Task: estimate the r2SCAN meta-GGA result for SrAgScSe$_{2}$S (Cmcm).
Answer: ΔE(VB1–VB2) 0.09 eV

Q: What does r2SCAN meta-GGA give for Rb2PbZr3O8 (R3m)?
A: The ΔE(VB1–VB2) is 0.22 eV.

Task: estimate the r2SCAN meta-GGA result for KLiNd2Mo4O16 (C2/c).
Answer: ΔE(VB1–VB2) 0.00 eV

Q: What does r2SCAN meta-GGA give for RbAg$_{2}$Pb$_{2}$F$_{7}$ (Immm)?
A: The ΔE(VB1–VB2) is 0.00 eV.

Task: estimate the r2SCAN meta-GGA result for NaH$_{2}$AsO$_{4}$·H$_{2}$O (P2$_{1}$2$_{1}$2$_{1}$).
Answer: ΔE(VB1–VB2) 0.00 eV

Q: What does r2SCAN meta-GGA give for K$_{2}$ScIO$_{6}$ (R$\bar{3}$m)?
A: The ΔE(VB1–VB2) is 0.42 eV.

Task: estimate the r2SCAN meta-GGA result for HfTiO$_{4}$ (I4$_{1}$/a).
Answer: ΔE(VB1–VB2) 0.00 eV

Task: estimate the r2SCAN+rVV10 result for Ca5Si2Te2 (Cmce).
Answer: ΔE(VB1–VB2) 0.00 eV